First-principles data

At the r2SCAN level, the (10-17) surface of SnBiPSe (space group R3m) shows a surface energy γ of 0.33 J/m^2.